compound  case  method  remark  ¹¹⁵In quadrupolar coupling constant C_Q [MHz]
low-density non-crystalline InGaZnO₄ (mass density 5.24 g/cm³)  In atom (bonded to 6 O; to 5 O without the defect; 2.60 Å from the defect) at interstitial H (charge +1; as a hydroxyl; nearest metals Ga at 2.4 Å, In at 2.6 Å, Zn at 2.7 Å, Ga at 2.9 Å and Zn at 3.4 Å)  HSE06 on r2SCAN geometries  such values missed their lab check, which had only other elements; a learned potential made the glass; the sign means little, as η is near 1  257
amorphous In-Ga mixed oxide with a molar In-to-Ga ratio of 2:1  In atom (bonded to 6 O; to 5 O without the defect; 2.73 Å from the defect) at an O vacancy holding two H (charge +2; as one H on metal and a hydroxyl; the missing O was bonded to 2 In and 2 Ga; nearest metals Ga at 1.9 Å, In at 2.2 Å, In at 2.3 Å, Ga at 3.3 Å and Ga at 3.5 Å)  HSE06 on r2SCAN geometries  such values missed their lab check, which had only other elements; a learned potential made the glass; the sign means little, as η is near 1  -185